## Ba2PbCeO6 in P2_1/c, no. 14
r2SCAN meta-GGA results
crystal density: 7.25 g/cm^3
energy of cohesion: 5.49 eV/atom

## Rb3VO(CO3)(O2)2 in Cm
r2SCAN+rVV10 results
formation energy from the elements: -1.84 eV/atom

## ClOF3 in P2_1/m, no. 11
diffusion Monte Carlo on cohesion (with LDA's fixed nodes) results
DMC cohesive energy: 1.58 eV/atom

## AgInTe2 in P-4m2, no. 115
r2SCAN+rVV10 results
crystal density: 5.94 g/cm^3
energy of cohesion: 3.02 eV/atom
measured: AgInTe2 (I-42d): cohesive energy = 2.68 eV per atom (heat of atomization); AgInTe2 (chalcopyrite, I-42d): density = 6.12 g/cm³ (X-ray)

## K2CoO2 in Pnma, no. 62
r2SCAN meta-GGA results
maximum local magnetic moment: 2.17 μ_B
magnetic polarization J: 0.00 T
energy by which FM order is favored over the best competing order: -106.9 meV per magnetic atom

## Tl3BrF2 in P4mm
HSEsol results
formation energy from the elements: -1.39 eV/atom

## W3Mn3B4 in Amm2, no. 38
r2SCAN meta-GGA results
crystal density: 12.29 g/cm^3
energy relative to competing phases: 13 meV atom⁻¹
energy of cohesion: 6.24 eV/atom
Fermi-level density of states: 0.29 per eV per atom

## CaNi2Si3 in I4/mmm
r2SCAN meta-GGA results
calculated bandgap energy: 0.00 eV